Si on N's site next to Ti on Si's site in β-Si3N4 [P63/m] (charge 0, spin 1/2, on the N site with 3 Si at a mean 1.73 Å, about Cs symmetry, nucleus: Si with 3 N at 1.73 to 1.82 Å and 1 Ti at 2.32 Å, 2.32 Å from the atom with the most spin) was studied in HSE06 (remark: the isotropic part lacks core polarization), where its eigenvalue of A(²⁹Si) closest to zero equals 65.5 MHz, its ²⁹Si hyperfine parameter A_2 (principal values ordered by magnitude) equals 67.3 MHz and its largest-magnitude principal value of the ²⁹Si hyperfine tensor equals 75.0 MHz.

The Si_Hf-Si_Hf complex in monoclinic hafnium dioxide (charge +1, spin 1/2, about C1 symmetry, nucleus: Si with 5 O at 1.70 to 1.89 Å, part of the defect, 1.75 Å from the atom with the most spin) was studied in HSE06 (remark: the isotropic part lacks core polarization), where its eigenvalue of A(²⁹Si) closest to zero equals 16.9 MHz, its ²⁹Si hyperfine parameter A_2 (principal values ordered by magnitude) equals 18.6 MHz and its largest-magnitude principal value of the ²⁹Si hyperfine tensor equals 19.0 MHz.

Within HSE06, the S_Si-S_Si complex in diamond cubic silicon (charge +1, spin 1/2, about D3d symmetry, nucleus: Si with 4 Si at 2.35 to 2.37 Å, 5.91 Å from the atom with the most spin, mean of 12 alike) (remark: probably depends on the cell's size; sensitive to the k-mesh; the isotropic part lacks core polarization) is found to have an eigenvalue of A(²⁹Si) closest to zero of -10.4 MHz, a ²⁹Si hyperfine parameter A_2 (principal values ordered by magnitude) of -10.6 MHz and a largest-magnitude principal value of the ²⁹Si hyperfine tensor of -11.6 MHz.

Within HSE06, a pair made of vanadium substituting for Si and P substituting for Si in 4H-silicon carbide (4H polytype, charge 0, spin 1, on the quasi-cubic site of Si and the quasi-cubic site of Si, about C1 symmetry, nucleus: Si with 4 C at 1.84 to 1.90 Å, 3.09 Å from the atom with the most spin) (remark: the isotropic part lacks core polarization) is found to have an eigenvalue of A(²⁹Si) closest to zero of -16.5 MHz, a ²⁹Si hyperfine parameter A_2 (principal values ordered by magnitude) of -16.7 MHz and a largest-magnitude principal value of the ²⁹Si hyperfine tensor of -19.2 MHz.